Calculated properties

Compound, Space group, Method, Cell volume per atom [Å^3/atom]
MnP2O7, C2/m, r2SCAN+U, 14.8
Cr2ZnLi2O8, P-4, PBE, 14.6